Simulation summary

When a Li-on-Ca substitution (Li_Ca) in CaZnO2 (No. 33) is calculated with r2SCAN with HSE06 band edges (remark: further charges may be stable), the (−/0) level relative to the valence band maximum is 0.99 eV and the (−/0) level's depth below the conduction band minimum is 2.85 eV.
When Li3Ba2TaN4(001) (No. 15) (Li termination above BaN, from the bulk band edges) is calculated with r2SCAN, the E_vac − E_VBM is 3.03 eV.